compound & space group & case & theory & remark & result & experimental value \\
\hline
rhombohedral LiGeF3 & R3m & - & RPA@r2SCAN & - & ΔE_f -2.5 eV per atom & - \\
cubic ordered Mg0.75Zn0.25O & P-43m & - & DD-PBE0 & - & computed smallest direct gap 5.600 eV & - \\
monoclinic Sc3AsS2Se4 & Cm & uniaxial strain ε = +1.5% along [010] & LDA & - & volume per atom 21 Å^3/atom & - \\
hexagonal HfCuSn & P6_3mc & uniaxial strain ε = +1% along [1-100] & PBEsol & - & minimum optical phonon frequency ω_min at the Γ point (imaginary modes negative) 91.48 cm-1 & - \\
orthorhombic Ni5Ge & Cmmm & - & LDA & - & density of states within about 0.2 eV of the Fermi energy 1.400 states/eV per atom; maximum atom-resolved spin moment 0.000 μ_B & - \\
tialite (Al2TiO5) & - & - & AK13 & - & orientationally averaged electronic relative permittivity ε_r,∞ 3.775; direction-averaged n(0) 1.943 & refractive index = 1.98 (orthorhombic, at 589 nm, least principal value) \\
hexagonal Mn2Ge & P6_3/mmc & +1% (0001) biaxial strain & PBEsol & - & magnetic moment 1.4 μ_B/atom & - \\
monoclinic In2GaN3 & Pm & - & GFN1-xTB (tight binding) & - & volume per atom 16 Å^3/atom & - \\
orthorhombic Cs2CaTe2 & Ibam & - & PBEsol & - & volume per atom 48 Å^3/atom & - \\
monoclinic ZrTa2B & C2/m & - & r2SCAN & - & density of states within about 0.4 eV of the Fermi energy 0.664 states/eV per atom; maximum zone-centre phonon frequency ω_max of the modelled cell 709.9 cm-1 & - \\
orthorhombic ordered TaGe0.25Si1.75 & Pmm2 & - & r2SCAN & - & volume per atom 15 Å^3/atom & - \\
Sc2HfInC & P4/mmm & - & HSE06 & - & volume per atom 18 Å^3/atom & - \\
tetragonal Ag2InBS4 & I-4 & +1% (001) biaxial strain & r2SCAN+D3(BJ) & - & E(ε) − E(0) 0.790 meV per atom; direction-averaged in-plane stress σ_ip (positive for tension) 0.632 GPa & - \\
cubic CrCu3 & Pm-3m & - & PBEsol & not the ground state & volume per atom 12 Å^3/atom & - \\
SrCaSn2O6 & Imm2 & - & SevenNet-0+D3(BJ) (machine-learned potential) & - & volume per atom 13 Å^3/atom & - \\
rhombohedral CdZn4Se2Te3 & R3m & - & PBEsol & - & minimum optical phonon frequency ω_min at the Γ point (imaginary modes negative) 25.13 cm-1 & - \\